With r2SCAN+rVV10, we obtain for TeAt$_{3}$ [C2/m] an electron effective mass m$_{n}$* (density of states) of 0.90 mₑ, a conduction-band effective DOS at 300 K of 2.1e+19 per cm³, a CB1–CB2 separation of 0.24 eV, a m$_{h}$ of 0.65 mₑ, a hole DOS effective mass of 0.96 mₑ and an effective density of states at the valence band edge at 300 K of 2.4e+19 per cm³. With r²SCAN, we obtain for KBeP$_{3}$O$_{9}$ [P2$_{1}$2$_{1}$2$_{1}$] an electron effective mass m$_{n}$* (density of states) of 0.56 mₑ, a conduction-band effective DOS at 300 K of 1.1e+19 per cm³, a CB1–CB2 separation of 0.90 eV, a m$_{h}$ of 16 mₑ, a hole DOS effective mass of 12 mₑ and an effective density of states at the valence band edge at 300 K of 1.1e+21 per cm³. With r²SCAN, we obtain for Ba$_{4}$TiIrO$_{8}$ [Cmmm] an electron effective mass m$_{n}$* (density of states) of 14 mₑ, a conduction-band effective DOS at 300 K of 1.3e+21 per cm³, an energy separation to the next conduction band of the same spin of 1.36 eV, a m$_{h}$ of 2.7 mₑ, a hole DOS effective mass of 5.5 mₑ and an effective density of states at the valence band edge at 300 K of 3.2e+20 per cm³. Calculations on Na$_{3}$Pr(BO$_{3}$)$_{2}$ [P2$_{1}$/c] with r²SCAN yield an electron effective mass m$_{n}$* (density of states) of 0.55 mₑ, a conduction-band effective DOS at 300 K of 1e+19 per cm³, a CB1–CB2 separation of 1.05 eV, a m$_{h}$ of 6.5 mₑ, a hole DOS effective mass of 7.5 mₑ and an effective density of states at the valence band edge at 300 K of 5.1e+20 per cm³. Calculations on K$_{2}$FeS$_{2}$F [P-3m1] with r²SCAN yield an electron effective mass m$_{n}$* (density of states) of 9.3 mₑ, a conduction-band effective DOS at 300 K of 7.1e+20 per cm³, an energy separation to the next conduction band of the same spin of 0.00 eV, a m$_{h}$ of 2.8 mₑ, a hole DOS effective mass of 6.5 mₑ and an effective density of states at the valence band edge at 300 K of 4.1e+20 per cm³. With r2SCAN+rVV10, we obtain for C13H14O3 [P-1] an electron effective mass m$_{n}$* (density of states) of 4.2 mₑ, a conduction-band effective DOS at 300 K of 2.2e+20 per cm³, a CB1–CB2 separation of 0.35 eV, a m$_{h}$ of 32 mₑ, a hole DOS effective mass of 17 mₑ and an effective density of states at the valence band edge at 300 K of 1.7e+21 per cm³. Calculations on C$_{17}$H$_{22}$O$_{5}$S [P1] with r2SCAN+rVV10 yield an electron effective mass m$_{n}$* (density of states) of 17 mₑ, a conduction-band effective DOS at 300 K of 1.8e+21 per cm³, a CB1–CB2 separation of 0.46 eV, a m$_{h}$ of 22 mₑ, a hole DOS effective mass of 14 mₑ and an effective density of states at the valence band edge at 300 K of 1.3e+21 per cm³. With r²SCAN, we obtain for MgAl$_{2}$O$_{4}$ [R3m] an electron effective mass m$_{n}$* (density of states) of 0.59 mₑ, a conduction-band effective DOS at 300 K of 1.1e+19 per cm³, a CB1–CB2 separation of 0.54 eV, a m$_{h}$ of 6.9 mₑ, a hole DOS effective mass of 10 mₑ and an effective density of states at the valence band edge at 300 K of 8.5e+20 per cm³. Calculations on Sc$_{2}$S$_{3}$ [R-3m] with r2SCAN+rVV10 yield an electron effective mass m$_{n}$* (density of states) of 2.3 mₑ, a conduction-band effective DOS at 300 K of 8.8e+19 per cm³, a CB1–CB2 separation of 0.91 eV, a m$_{h}$ of 0.79 mₑ, a hole DOS effective mass of 3.0 mₑ and an effective density of states at the valence band edge at 300 K of 1.3e+20 per cm³. Calculations on ordered Mg$_{0.5}$Zn$_{0.5}$S [I-42d] with r²SCAN yield an electron effective mass m$_{n}$* (density of states) of 0.25 mₑ, a conduction-band effective DOS at 300 K of 3.1e+18 per cm³, a CB1–CB2 separation of 0.51 eV, a m$_{h}$ of 1.1 mₑ, a hole DOS effective mass of 3.0 mₑ and an effective density of states at the valence band edge at 300 K of 1.3e+20 per cm³. With r2SCAN+rVV10, we obtain for C$_{32}$H$_{22}$As$_{2}$N$_{4}$O$_{2}$ [P-1] an electron effective mass m$_{n}$* (density of states) of 11 mₑ, a conduction-band effective DOS at 300 K of 8.7e+20 per cm³, a CB1–CB2 separation of 0.12 eV, a m$_{h}$ of 18 mₑ, a hole DOS effective mass of 11 mₑ and an effective density of states at the valence band edge at 300 K of 9.7e+20 per cm³. Calculations on Rb3BaMg2Cl9 [P-3m1] with r2SCAN+rVV10 yield an electron effective mass m$_{n}$* (density of states) of 0.52 mₑ, a conduction-band effective DOS at 300 K of 9.5e+18 per cm³, a CB1–CB2 separation of 0.85 eV, a m$_{h}$ of 2.9 mₑ, a hole DOS effective mass of 9.3 mₑ and an effective density of states at the valence band edge at 300 K of 7.2e+20 per cm³.